Computed values

With r2SCAN, we obtain for an In atom (bonded to 6 O; 2.40 Å from the defect) at an O vacancy (charge +2; the missing O was bonded to 3 In and 1 Ga; nearest metals In at 2.2 Å, Ga at 2.2 Å, In at 2.4 Å, In at 2.9 Å and Zn at 3.5 Å) in InGaZnO4 with an amorphous structure (remark: not checked against measurements; a learned potential made the glass; without the cell's charged background, about 0.2 eV higher per unit of positive charge; with the core hole its sign may differ) an In 1s BE shift (initial state only) vs. mean In BE of the defect-free film of -0.05 eV and an In 1s binding energy shift in the initial-state approximation, relative to the same atom without the defect of -0.14 eV. Calculations on an In atom (neighbours O at 2.02, 2.07, 2.08, 2.22 and 2.33 Å; nearest metal Zn at 2.99 Å; 2.72 Å from the defect) at interstitial H (charge +1; as a hydroxyl; nearest metals In at 2.6 Å, In at 2.7 Å, In at 2.7 Å, Zn at 2.9 Å and Ga at 3.0 Å) in amorphous In-Ga-Zn-O (In:Ga:Zn = 3:1:2) with r2SCAN (remark: not checked against measurements; a learned potential made the glass; the structure isn't a minimum in HSE06; without the cell's charged background, about 0.2 eV higher per unit of positive charge; with the core hole its sign may differ) yield an In 1s BE shift (initial state only) vs. mean In BE of the defect-free film of 0.04 eV and an In 1s binding energy shift in the initial-state approximation, relative to the same atom without the defect of -0.13 eV. Calculations on an In atom (bonded to 5 O; 3.90 Å from the defect) at an O vacancy holding one H (charge -1; as H on metal; the missing O was bonded to 1 In and 2 Ga; nearest metals Ga at 1.8 Å, In at 2.1 Å, Ga at 2.7 Å, In at 3.2 Å and Zn at 3.3 Å) in amorphous In-Ga-Zn-O (In:Ga:Zn = 2:1:1) with r2SCAN (remark: not checked against measurements; a learned potential made the glass; it may ionize in a larger cell; metals trap two of the electrons, and in HSE06 such forms are almost never as stable as charge +1; includes a lasting rearrangement of the glass; without the cell's charged background, about 0.2 eV higher per unit of positive charge; with the core hole its sign may differ) yield an In 1s BE shift (initial state only) vs. mean In BE of the defect-free film of -0.21 eV and an In 1s binding energy shift in the initial-state approximation, relative to the same atom without the defect of 0.03 eV. With r2SCAN, we obtain for an In atom (bonded to 5 O; to 6 O without the defect; 2.35 Å from the defect) at an O vacancy holding two H (charge +2; as one H on metal and a hydroxyl; the missing O was bonded to 3 In and 1 Ga; nearest metals Ga at 1.8 Å, In at 2.3 Å, In at 2.3 Å, In at 2.3 Å and In at 3.5 Å) in amorphous In-Ga-Zn oxide (In:Ga:Zn = 5:1:3) (remark: not checked against measurements; a learned potential made the glass; without the cell's charged background, about 0.2 eV higher per unit of positive charge; with the core hole its sign may differ) an In 1s BE shift (initial state only) vs. mean In BE of the defect-free film of 0.49 eV and an In 1s binding energy shift in the initial-state approximation, relative to the same atom without the defect of 0.26 eV. Calculations on an In atom (bonded to 5 O; 3.94 Å from the defect) at an O vacancy (charge 0; the missing O was bonded to 3 In and 1 Ga; nearest metals Ga at 1.6 Å, In at 1.9 Å, In at 2.4 Å, In at 2.5 Å and In at 3.7 Å) in amorphous In-Ga oxide (In:Ga = 3:1) with r2SCAN (remark: not checked against measurements; a learned potential made the glass; with the core hole its sign may differ) yield an In 1s BE shift (initial state only) vs. mean In BE of the defect-free film of -0.21 eV and an In 1s binding energy shift in the initial-state approximation, relative to the same atom without the defect of 0.00 eV. With r2SCAN, we obtain for an In atom (with a share of the trapped electrons; neighbours O at 2.10, 2.17, 2.25, 2.28 and 2.37 Å; nearest metal In at 2.94 Å; 5.31 Å from the defect) at interstitial H (charge -1; as a hydroxyl; nearest metals In at 2.5 Å, In at 2.5 Å, In at 2.6 Å, In at 2.8 Å and In at 2.8 Å) in In2O3 with an amorphous structure (remark: not checked against measurements; a learned potential made the glass; it may ionize in a larger cell; metals trap two of the electrons, and in HSE06 such forms are almost never as stable as charge +1; includes a lasting rearrangement of the glass; without the cell's charged background, about 0.2 eV higher per unit of positive charge; with the core hole its sign may differ) an In 1s BE shift (initial state only) vs. mean In BE of the defect-free film of 0.21 eV and an In 1s binding energy shift in the initial-state approximation, relative to the same atom without the defect of 0.72 eV. With r2SCAN, we obtain for an In atom (bonded to 6 O; 3.02 Å from the defect) at interstitial H (charge -1; as H on metal; nearest metals Zn at 1.7 Å, In at 2.3 Å, In at 2.4 Å, In at 2.5 Å and In at 3.0 Å) in amorphous In-Ga-Zn oxide (In:Ga:Zn = 4:1:1) (remark: not checked against measurements; a learned potential made the glass; usually not the lowest form at this charge; includes a lasting rearrangement of the glass; without the cell's charged background, about 0.2 eV higher per unit of positive charge; with the core hole its sign may differ) an In 1s BE shift (initial state only) vs. mean In BE of the defect-free film of -0.32 eV and an In 1s binding energy shift in the initial-state approximation, relative to the same atom without the defect of -0.06 eV. Calculations on an In atom (neighbours O at 2.07, 2.22, 2.26, 2.29 and 2.30 Å; H at 1.81 Å; nearest metal In at 3.14 Å; 1.81 Å from the defect) at an O vacancy holding two H (charge 0; as two H on metals; the missing O was bonded to 4 In; nearest metals In at 2.1 Å, In at 2.2 Å, In at 2.3 Å, In at 2.3 Å and In at 3.4 Å) in amorphous In-Ga-Zn-O (In:Ga:Zn = 10:1:1) with r2SCAN (remark: not checked against measurements; a learned potential made the glass; with the core hole its sign may differ) yield an In 1s BE shift (initial state only) vs. mean In BE of the defect-free film of 0.32 eV and an In 1s binding energy shift in the initial-state approximation, relative to the same atom without the defect of 0.22 eV.